Calculations on a nanosheet of MoReS<sub>4</sub> (biaxially strained in plane by -0.75%) with GGA-PBE yield an E<sub>vac</sub> − E<sub>F</sub> of 4.47 eV.

Calculations on YScIn<sub>2</sub>N<sub>4</sub> (Pmmm) with GGA-PBEsol yield a d<sub>max</sub> from N to its first coordination shell of 2.390 Å.

With HSE06@PBE, we obtain for MgSnO<sub>2</sub> (Imma) (+0.5% [010] uniaxial strain) a calculated minimum direct band gap of 2.536 eV.

Calculations on ScIn3Al2N6 (Cm) with PET-OMAD-S (machine-learned potential) yield a formation energy from the elements of -0.72 eV per atom.